| compound | space group | case | method | result |
|---|---|---|---|---|
| hafnium silicide Hf3Si2 | No. 127 | isolated Na impurity | DFT-r2SCAN | solution energy of Na 1.92 eV; sodium solution energy E_sol at saturation 1.92 eV; ΔV per Na atom 2.3 Å³; Na–vacancy binding energy 0.53 eV |
| Co2Ir | Cm | dilute Na solute | DFT-r2SCAN | solution energy of Na 1.91 eV; sodium solution energy E_sol at saturation 1.91 eV; ΔV per Na atom 6.6 Å³ |
| titanium iron germanide TiFeGe2 | No. 55 | isolated Na impurity | DFT-r2SCAN | solution energy of Na 0.69 eV; sodium solution energy E_sol at saturation 1.11 eV; ΔV per Na atom 5.5 Å³ |
| titanium nitride Ti4N5 | No. 87 | isolated Na impurity | DFT-r2SCAN | solution energy of Na 0.91 eV; sodium solution energy E_sol at saturation 1.96 eV; ΔV per Na atom 10.2 Å³ |